Calculated properties

formula  symmetry  system  method  remark  result
ScCd₄  I4/m, no. 87  -1% uniaxial strain along [001]  AM05  doubtful: it includes the strain energy of another functional's geometry  strain energy 0.885 meV/atom
ordered HgSe₀.₄Te₀.₆  C2, no. 5  -1.5% biaxial strain in the (001) plane  Stillinger-Weber (force field)  -  strain energy 2.759 meV/atom; mean in-plane stress σ∥ (positive = tensile) -0.937 GPa